SiO2 (amorphous, surface OH: 4.1 nm⁻²), band of the Si-O stretch of O bonded to Hf and Si (mixed with the motion of the slab's own bonds; Hf-O stretch of O bonded to Hf and Si; one mode per cell) at the reacting site after the step O-H* + HfCl4 → O-HfCl3* + HCl, supercell cross-section 1.5 nm²
functional: r2SCAN+rVV10
remark: not checked against measurements; one small patch, and a learned potential made the glass; the product may have lower forms
IIR per cell (E ⊥ surface): 340 km/mol

RuH2(PF3)4 on the (0001) surface of ruthenium precovered with 5.7 CO species per nm², cell cross-section 1.59 nm^2
functional: optB88-vdW//rev-vdW-DF2
remark: the same calculation in rev-vdW-DF2 missed its lab check on clean surfaces; it may split as it lands
energy of adsorption (negative = exothermic): -1.78 eV

Re at the coincidence interface of Mo(110) with Ru(0001), one solute atom per 1.05 nm², matched at 15:16 surface cells, rotated by 24.7°, Ru strained by 3% and 0.9%
functional: DFT (r2SCAN)
remark: not checked against measurements; an idealized interface, with no sites tried inside the Ru
E_seg,min (from a bulk Mo substitutional site, negative if bound): -0.11 eV

magnesia (MgO), substitutional antimony on the magnesium site, +1 charge state, 1 × 10²⁰ defects per cm³, excluding phonon scattering by free carriers
functional: PBEsol (partly with r2SCAN force constants) + T-matrix and Boltzmann transport
remark: the same calculation in r2SCAN missed its lab check on dopants that give free carriers; the defect's scattering is probably a little low
LTC at 300 K with the defect modelled solely by changes in interatomic force constants: 41.2 W m⁻¹ K⁻¹